DFT results

Al₂N₄SiZn (I4̄2m) was studied in DFT (r2SCAN), where its cell volume per atom equals 10.3 A^3/atom.
Within HISS, CrMoTiV₅ (Immm) is found to have a cell volume per atom of 13.4 A^3/atom.
CeP₄Rh₄Y₃ (C2) was studied in hybrid DFT (HSE06), where its cell volume per atom equals 18.3 A^3/atom.
MgFe6Ge4 (R-3m) was studied in SevenNet-l3i5 (machine-learned potential), where its cell volume per atom equals 13.3 A^3/atom.
Within DFT (PBEsol), FePd₄Ru₃Sc₈ (I4/mmm) is found to have a cell volume per atom of 16.4 A^3/atom.
Pb4CdTeS4 (Immm) was studied in DFT (r2SCAN), where its cell volume per atom equals 26.9 A^3/atom.
Within DFT (PBEsol), CuAgZnBr4 (P222) is found to have a cell volume per atom of 27.0 A^3/atom.
Within DFT (PBEsol), Nb6Fe2CuNi (Fmm2) is found to have a cell volume per atom of 15.4 A^3/atom.